Simulation summary

We ran ωB97X-D3(BJ) (ωB97X-V for some structures) on an intermediate of the gas-phase oxidative addition CoH(PF3)3 + H2 → CoH3(PF3)3 (singlet, with both the old and the new bonds) and found that its ΔS(298 K, 1 bar) relative to separated reactants is -123.6 J/(mol K).
We ran HSE06 on r2SCAN geometries on a Zn atom (bonded to 5 O at 1.88 to 2.29 Å) in amorphous In-Zn oxide (In:Zn = 2:1) (defect-free, quenched sample 8) (remark: such values missed their lab check; a learned potential made the glass) and found that its electric quadrupole interaction constant C_Q(⁶⁷Zn) is -21.3 MHz.
We ran HSE06-D3(BJ)//r2SCAN+rVV10 on the etch step (*O)SiCl3 + HCl(g) → *OH + SiCl4(g) (HCl breaking the last Si-O back bond; once the site has reacted with 2 HCl) on α-cristobalite SiO2(101) with 4.9 Cl per nm² (1.63 nm² cell) (remark: r2SCAN+rVV10 missed its lab check on barriers) and found that its E$_{act}$ (adsorbed reactants → TS) is 1.47 eV, its transition-state energy minus the sum of the isolated reactant energies is 1.24 eV, its activation energy of the reverse reaction starting from the adsorbed products is 1.20 eV and its overall activation energy (maximum energy rise from any state to any later state, desorption included) is 1.47 eV.
When the reaction Al(NMe2)2* + F* → Al vacancy + AlF(NMe2)2(g) at a top Al atom (originally bonded to 6 F) on six-coordinate site of α-AlF$_3$(01$\bar{1}$2) (periodic surface cell, 1.92 nm² in area) is calculated with RPBE//r2SCAN+rVV10 (remark: not checked against measurements; a state may be metastable), the etch product desorption energy is 1.50 eV.
We ran r2SCAN on an H atom (of a hydroxyl; nearest O at 0.970 and 2.91 Å; its O has Ga at 2.02 Å (which has 4 O), Zn at 2.03 Å (4 O), Zn at 2.24 Å (5 O); H at 1.88 Å) at an O vacancy holding two H (charge +2; as one H on metal and a hydroxyl; the missing O was bonded to 1 Ga and 3 Zn; nearest metals Ga at 1.7 Å, Zn at 2.3 Å, Zn at 2.8 Å, Zn at 3.0 Å and Zn at 3.4 Å) in amorphous Ga-Zn oxide (Ga:Zn = 1:2) (remark: such values missed their lab check, which had only other elements; a learned potential made the glass) and found that its nuclear quadrupole coupling constant C_Q of ²H is 0.288 MHz and its quadrupolar asymmetry is 0.02.
When a wurtzite Al$_{0.75}$Y$_{0.25}$N(0001) film sandwiched between two W(110) electrodes under short-circuit boundary conditions (d = 8 cation planes, chain-ordered alloy (zigzag chains of the minority cation), bcc W with in-plane lattice fixed to the film's, single domain) is calculated with LDA on r2SCAN+rVV10 geometries (remark: not checked against measurements; the electrode is strained by up to 5.4%; an interface reacted), the electric field in the film perpendicular to the interfaces (positive in the polarisation direction) is 4.2 MV/cm.
We ran PBEsol on the band of the symmetric C-H stretch of CH3 bonded to N (6 modes per cell) at the reacting site after the step S-H* + Hf(NMe2)4 → S-Hf(NMe2)3* + HNMe2 on Ge(100)-(2×1), with one SH and one H on each dimer, and every SH on the same side of the row (1.3 nm² cell) (remark: not checked against measurements; the product may have lower forms; rough, from few k-points) and found that its IR intensity per cell summed over both in-plane directions is 520 km/mol.
When O$_\text{i}$–Al$_\text{Y}$ in cubic Y$_2$O$_3$ (Ia$\bar{3}$, No. 206) (charge -2, C1 symmetry, local vibrational mode: the highest of 5, shared by the defect's O and Al) is calculated with r2SCAN (remark: its lab check passed, but had no case like this), the harmonic wavenumber is 787 cm-1 and the harmonic vibrational frequency with ¹⁸O substituted for ¹⁶O at the defect O atom is 757 cm-1.